| formula | symmetry | case | theory | remark | result |
|---|---|---|---|---|---|
| orthorhombic Gd(CN$_2$)F | Cmcm | - | r²SCAN | - | bulk modulus 87 GPa |
| trigonal MoSeS | P-3m1 | - | r2SCAN+rVV10 | - | bulk modulus 51 GPa |
| trigonal vanadium chromium gallium carbide (VCr$_3$Ga$_2$C$_2$) | P3m1 | - | r²SCAN | - | magnetic moment per atom 0.00 μ_B/atom |
| triclinic Sc$_2$Te$_5$O$_{13}$ | P-1 | - | r2SCAN+D4 | - | G 38 GPa; Young's modulus 91 GPa |
| orthorhombic lanthanum silver silicide (LaAgSi$_2$) | Cmcm | neutral lanthanum vacancy, La-rich | r²SCAN | - | ΔE$_f$ 4.43 eV |
| rhombohedral barium nickel boride (BaNi$_{12}$B$_6$) | R-3m | boron self-interstitial | r²SCAN | - | B binding energy (one added atom) -0.65 eV; volume change on inserting one B atom 7.8 Å^3; ΔM$_{tot}$ of the cell on adding one B atom 0.00 Bohr magnetons |
| orthorhombic Ca$_{23}$BiGe$_4$O$_{32}$ | Amm2 | - | HSE06 | - | calculated E$_{gap}$ 0.86 eV |
| orthorhombic niobium cobalt boride (Nb$_3$Co$_4$B$_7$) | Cmcm | (113) surface plane | PET-MAD, on structures that it relaxed and DFT didn't | on (113), O next to Co and Nb, H to B, Co and Nb | E$_{ads}$(dissociated H$_2$O, adjacent fragments, MLIP//MLIP) -1.19 eV |
| double perovskite Ba$_2$InTaO$_6$ | - | - | HSE06 | - | calculated smallest valence-to-conduction band separation at the same k-point 5.93 eV |
| Li4Mn2(PO4)3 | P-1 | - | r2SCAN+U | - | maximum magnetic moment on an individual atom 4.19 Bohr magnetons; magnetic polarization J 0.00 T; energy change from FM to the most stable non-FM ordering -1 meV per magnetic atom |
| defect chalcopyrite MnGa$_2$Se$_4$ (110) | - | - | r²SCAN | may be polar | specific surface energy 0.56 J/m^2 |
| tau-boride Sc$_2$Ni$_{21}$B$_6$ | - | - | r²SCAN | - | mass per unit volume 8.05 g/cm3; E$_{hull}$ (compound itself excluded from the hull) -12 meV per atom; cohesive energy E$_c$ 5.27 eV per atom; density of states at the Fermi energy 0.52 per eV per atom |
| hexagonal LiCu$_2$Sn intermetallic | P6$_3$/mmc | (21-30) surface plane | PBEsol | - | WF 3.86 eV |
| MgCoP2O7 | C2 | - | r2SCAN+U | - | maximum magnetic moment on an individual atom 2.64 Bohr magnetons; magnetic polarization J 0.00 T; energy change from FM to the most stable non-FM ordering -2 meV per magnetic atom |
| Nb$_2$BS MAX phase | - | - | r²SCAN | - | bulk modulus 191 GPa |
| tetragonal Fe$_3$CoAl$_4$ intermetallic | P4/mmm | - | r²SCAN | - | G 99 GPa; Young's modulus 242 GPa |
| hexagonal ThMn$_2$Co$_3$ intermetallic | P6/mmm | neutral cobalt vacancy | r²SCAN | - | vacancy-induced change in total magnetic moment -1.25 Bohr magnetons |
| K2Hg6Sn | P-3m1 | - | r2SCAN+rVV10 | - | G 8 GPa; Young's modulus 21 GPa |
| wurtzite-derived BeSiN$_2$ | - | - | HSE06 | - | calculated E$_{gap}$ 6.50 eV |
| tetragonal strontium ruthenium nitride (Sr$_2$RuN$_2$) | I4/mmm | - | r2SCAN+rVV10 | - | mass per unit volume 5.33 g/cm3; E$_{hull}$ (compound itself excluded from the hull) 69 meV per atom; cohesive energy E$_c$ 4.68 eV per atom; density of states at the Fermi energy 0.12 per eV per atom |
| tetragonal TaMn$_3$Ni$_{12}$ intermetallic | P4/mmm | - | r²SCAN | the magnetic order is undecided | maximum magnetic moment on an individual atom 3.64 Bohr magnetons; magnetic polarization J 1.05 T; absolute DOS spin polarization at E$_F$ 9 %; energy change from FM to the most stable non-FM ordering 0.0 meV per magnetic atom |
| orthorhombic LaFeO3 | Pnma | - | r2SCANh | - | calculated E$_{gap}$ 3.11 eV |
| triclinic silver tungsten oxide (Ag$_2$WO$_4$) | P-1 | element: W | r2SCAN, with a core hole | - | mean W 4f7/2 BE (with core hole) 33.43 eV; range of W 4f7/2 core-level binding energies across sites 0.12 eV |
| monoclinic scandium indium sulfide (ScInS$_3$) | C2/m | - | r2SCAN+rVV10 | - | calculated E$_{gap}$ 0.30 eV |